CdSbP (space group C2) by r2SCAN+rVV10 and r2SCAN (remark: signs depend on the cell's orientation) => d14 -1.1 pC/N